Q: What does r2SCAN give for SiGe (F-43m) with Pb on 6.25% of the Si sites (1.5×10²¹ cm⁻³) (ordered alloy, periodic array of neutral dopants, at the undoped r2SCAN lattice, no spin-orbit coupling) (remark: not checked against measurements)?
A: The number of free carriers per dopant in the host's bands is 0.00.

Task: estimate the r2SCAN result for ZnO (space group P63mc) doped with 2.6×10²¹ cm⁻³ Se (6.25% of the O sublattice) (periodic array of neutral dopants, at the undoped r2SCAN lattice, no spin-orbit coupling) (remark: not checked against measurements).
Answer: number of free carriers per dopant in the host's bands 0.00